* tetragonal Fe2Co2Pd in I4/mmm, tetragonal: EAM (force field) lowest optical phonon at the zone centre (negative if imaginary) 138.1 cm⁻¹
* tetragonal IrCo2Pt in P4/nmm, tetragonal: DFT-PBEsol lowest optical phonon at the zone centre (negative if imaginary) 104.1 cm⁻¹
* Ti2VCN2 in I4/mmm: DFT-PBEsol lowest optical phonon at the zone centre (negative if imaginary) 229.0 cm⁻¹
* orthorhombic MnPt6Zn5 in Cmmm, orthorhombic: MACE-MPA-0 (machine-learned potential) (remark: not the ground state) lowest optical phonon at the zone centre (negative if imaginary) 67.78 cm⁻¹
* BeZnSn2As4 in I-4: PET-MAD-S 1.6 (machine-learned potential) lowest optical phonon at the zone centre (negative if imaginary) 80.36 cm⁻¹
* tetragonal Na2CdSiSe4 in I-4, tetragonal: PET-MAD-S 1.6 (machine-learned potential) lowest optical phonon at the zone centre (negative if imaginary) 42.05 cm⁻¹
* orthorhombic InGa2As2Sb in Imm2, orthorhombic: PET-MAD-S 1.6 (machine-learned potential) lowest optical phonon at the zone centre (negative if imaginary) 54.78 cm⁻¹
* tetragonal Na2MgSnSe4 in I-4, tetragonal: DFT (r2SCAN) lowest optical phonon at the zone centre (negative if imaginary) 55.87 cm⁻¹
* NaLiTa2S4 in P-3m1: DFT-PBEsol lowest optical phonon at the zone centre (negative if imaginary) 45.03 cm⁻¹
* orthorhombic MoPd2Ge3 in Pmc21, orthorhombic: DFT-PBEsol lowest optical phonon at the zone centre (negative if imaginary) 84.73 cm⁻¹
* tetragonal SrPd2P4 in I4/mmm, tetragonal: DFT-PBEsol lowest optical phonon at the zone centre (negative if imaginary) 68.21 cm⁻¹
* orthorhombic Pt2GeSi in Pmma, orthorhombic: SevenNet-l3i5 (machine-learned potential) lowest optical phonon at the zone centre (negative if imaginary) -45.85 cm⁻¹
* tetragonal BaRu2BP in I4mm, tetragonal: DFT (r2SCAN) lowest optical phonon at the zone centre (negative if imaginary) 77.90 cm⁻¹
* orthorhombic La3FeC3 in Cmcm, orthorhombic: DFT (r2SCAN) (remark: doubtful) lowest optical phonon at the zone centre (negative if imaginary) 80.02 cm⁻¹
* tetragonal Ni4ZnAl3 in P4/mmm, tetragonal: SevenNet-0 (machine-learned potential) lowest optical phonon at the zone centre (negative if imaginary) 79.71 cm⁻¹
* tetragonal Sc2SnO2 in I4/mmm, tetragonal: DFT-PBEsol lowest optical phonon at the zone centre (negative if imaginary) 64.90 cm⁻¹
* orthorhombic In2VO5 in Cmcm, orthorhombic: DFT-PBEsol lowest optical phonon at the zone centre (negative if imaginary) -101.9 cm⁻¹
* orthorhombic W2B3 in Imm2, orthorhombic: DFT-PBEsol lowest optical phonon at the zone centre (negative if imaginary) 145.4 cm⁻¹
* trigonal YSiTe3 in P-31m, trigonal: MACE-MPA-0+D3(BJ) (machine-learned potential) lowest optical phonon at the zone centre (negative if imaginary) 21.67 cm⁻¹
* monoclinic Sr2Pt2InSn3 in Cm, monoclinic: DFT-PBEsol lowest optical phonon at the zone centre (negative if imaginary) 59.92 cm⁻¹
* Pd5Ni2 in I4/mmm: DFT-PBEsol lowest optical phonon at the zone centre (negative if imaginary) 71.71 cm⁻¹
* hexagonal CaYPt4In2 in P-6m2, hexagonal: PET-OMat-S (machine-learned potential) lowest optical phonon at the zone centre (negative if imaginary) 47.24 cm⁻¹
* tetragonal Ag2CuInS4 in I-4, tetragonal: PET-OMAD-S (machine-learned potential) lowest optical phonon at the zone centre (negative if imaginary) 52.82 cm⁻¹
* tetragonal Mg2TiAu3 in P4/mmm, tetragonal: DFT-PBEsol lowest optical phonon at the zone centre (negative if imaginary) 56.63 cm⁻¹